DFT results

compound & symmetry & case & theory & remark & result \\
\hline
HfNiGa & P-62m, no. 189 & at the r2SCAN equilibrium geometry & r2SCAN + spin-orbit coupling & - & ballistic-limit conductance per cross-sectional area, current crossing the (0001) plane 0.581 ×10¹⁵ S/m²; ballistic-limit conductance per cross-sectional area, current crossing the (10-10) plane 0.0736 ×10¹⁵ S/m²; ballistic-limit conductance per cross-sectional area, current crossing the (11-20) plane 0.0735 ×10¹⁵ S/m²; ballistic-limit conductance per cross-sectional area, current crossing the (10-11) plane 0.505 ×10¹⁵ S/m² \\
Cu adatom defect in free-standing monolayer WSe2 (2H phase) & - & - & r2SCAN+rVV10 + spin-orbit coupling & such values missed their lab check & E(+1/0) - E_VBM 0.66 eV; E_CBM - E(+1/0) 0.76 eV; ε(+1/0) − E_vac -4.43 eV; E(0/-1) - E_VBM 1.66 eV; E_CBM - E(0/-1) -0.25 eV; ε(0/-1) − E_vac -3.43 eV \\
MgCu2-type SrAl2 & - & at the r2SCAN equilibrium geometry & r2SCAN + spin-orbit coupling + Boltzmann transport with a constant mean free path & not checked against measurements & three-axis average of the transverse orbital MR at a field-mean free path product of 100 T nm 1.3 %; three-axis average of the transverse orbital MR at a field-mean free path product of 1000 T nm 43 %; relative resistivity change from orbital motion in a longitudinal magnetic field, averaged over three axes at Bℓ = 100 T nm 0.46 %; relative resistivity change from orbital motion in a longitudinal magnetic field, averaged over three axes at Bℓ = 1000 T nm 9.4 % \\
nickel (111) substrate carrying an adsorbed layer of atomic iodine & - & 0.85 nm² surface supercell & rev-vdW-DF2 & - & work function Φ at 8.3 nm⁻² 4.74 eV; average Bader charge per adsorbate at a coverage of 8.3 nm⁻² -0.16 e \\
ordered Ge0.25Si0.75 & P-4m2, no. 115 & magnesium at an interstitial site, alloy with ordered site occupancies & DD-RSH-CAM & a lower state may be missing; a less sure level; may be too deep; this method missed its lab check & E(+2/+1) - E_VBM 0.63 eV; E_CBM - E(+2/+1) 0.26 eV \\
monoclinic (P21/c) ZrO2 with La on 6.25% of the cation sites and H on 3.12% of the anion sites & - & stress-free, one quasi-random Zr30La2O62H2 cell & r2SCAN+rVV10 & - & direction-averaged clamped-strain static permittivity 20.5; lowest principal static κ at fixed strain 16.9; intermediate principal value of the clamped static dielectric tensor 21.5; greatest principal value of the static relative permittivity tensor at zero strain change 23.0 \\
Si(100)-(2×1), with one H on each dimer atom & - & band of the scissor of CH2 bonded to C and N (mixed with the antisymmetric deformation of CH3 bonded to C; antisymmetric deformation of CH3 bonded to N; 2 modes per cell) at the reacting site after the step Si-H* + Hf(NEtMe)4 → Si-Hf(NEtMe)3* + HNEtMe, 1.2 nm² cell & r2SCAN+rVV10 & the product may have lower forms & ω_harm (lowest mode of the band) 1470 1/cm; highest harmonic normal-mode frequency within the band 1490 1/cm \\
monoclinic ZrO2 (P21/c) & - & in-plane lattice fixed to the polar phase's (111) plane at +2% biaxial strain, most stable orientation of this phase & r2SCAN+rVV10 & not checked against measurements & minimum pseudocubic lattice parameter 4.973 Å; intermediate-length cell edge in the pseudocubic setting 5.131 Å; maximum pseudocubic lattice parameter 5.342 Å \\
In-Ga-Zn oxide (amorphous, 2:1:1 metal atomic ratio) & - & O atom (bonded to 4 In at 2.16 to 2.22 Å), defect-free, melt-quenched sample 3 & DFT-r2SCAN & such values missed their lab check; a learned potential made the glass & electric quadrupole coupling constant C_Q of the O-17 nucleus -1.22 MHz; EFG asymmetry parameter η 0.56 \\
Si dangling bond with mixed Ge/O/Si backbonding near the interface of a HfO2/SiO2 stack on Si0.5Ge0.5(001) pseudomorphic to Si & - & 0.7 Å into the Si0.5Ge0.5 from interface 1, the upper (001) face of Si0.5Ge0.5 against SiO2, total charge 0, reaction: Si• + H2 → Si-H + H & r2SCAN+rVV10 + transition-state theory with a kT/h prefactor & one path at one site in one model; the released atom ends up bonded, not free; the same calculation in HSE06 missed its lab check & log10 of the forward rate constant (s⁻¹) from the ZPE-corrected barrier at 125 °C 3.4; log10 of the forward rate constant (s⁻¹) from the ZPE-corrected barrier at 400 °C 7.5 \\
the reaction SiHBr3* → SiHBr2* + Br* on Si-terminated hexagonal MoSi2(10-11) & - & - & rev-vdW-DF2 & not checked against measurements; the surface itself rearranges & reaction energy with each species adsorbed separately -1.16 eV \\
4-atom Mo cluster on bare Si0.5Ge0.5(100), with buckled dimers (p(2×2)) & - & most stable structure located, not reacted with the substrate & HSE06+D3(BJ)//r2SCAN+rVV10 & the same calculation in r2SCAN+rVV10 missed its lab check; may include a change of the surface itself; an atom lies within the surface; a much lower form may have been missed; rests on an intact structure that is metastable against reacting with the surface; the program warned about an electronic state; the flat form isn't level & binding energy per atom relative to isolated adatoms (positive = bound) 0.79 eV; energy released per atom on forming the adsorbed cluster from free gas-phase atoms (positive if exothermic) 4.38 eV; energy required to break up into separate 2- and 2-atom clusters on the surface 0.68 eV \\
GeCl4 + Si2H6 → GeHCl3 + SiH3SiH2Cl (gas-phase ligand exchange) & - & - & transition-state theory with Eckart tunneling on ωB97M-V//ωB97X-D3(BJ) & not checked against measurements & log10 of the fraction of collisions leading to reaction at 100 °C (high-pressure limit) -28.2; log10 of the fraction of collisions leading to reaction at 200 °C (high-pressure limit) -23.1; log10 of the fraction of collisions leading to reaction at 300 °C (high-pressure limit) -19.8; log10 of the fraction of collisions leading to reaction at 400 °C (high-pressure limit) -17.5 \\
gas-phase dissociative electron attachment e⁻ + nPrNH2 → C2H5⁻ + CH2NH2 & - & parent molecule: propylamine & CCSD(T)//ωB97X-D3(BJ) & not checked against measurements & minimum energy thermochemically required for the reaction at 0 K 3.67 eV \\
costibite CoSbS & Pmn21 & r2SCAN structure, axes a < b < c & r2SCAN + spin-orbit coupling + Boltzmann transport with a constant mean free path & not checked against measurements; its Fermi surface is small, so slight doping could change this greatly; it has a gap, or nearly one, in some functional, so may be no metal & three-axis average of the transverse orbital MR at a field-mean free path product of 100 T nm 3.1 %; three-axis average of the transverse orbital MR at a field-mean free path product of 1000 T nm 190 %; relative resistivity change from orbital motion in a longitudinal magnetic field, averaged over three axes at Bℓ = 100 T nm 0.13 %; relative resistivity change from orbital motion in a longitudinal magnetic field, averaged over three axes at Bℓ = 1000 T nm 1.6 % \\
bare (001)-oriented β-Mo2N surface & - & - & r2SCAN ΔSCF on r2SCAN+rVV10 geometries & its lab check passed, but had no case like this; its calibration, in a metal, may not carry over & binding energy of molybdenum 3d5/2 core electrons in the bulk interior, relative to the Fermi energy and calibrated to one measured line 228.32 eV \\